Simulation summary

Compound; Space group; Functional; ΔEf [eV atom⁻¹]
Rb3NaLiI5; Imm2; r2SCAN+D3(BJ)-ATM; -1.77
As3S3O2; I4/mmm; HSE06+D3(BJ); -0.34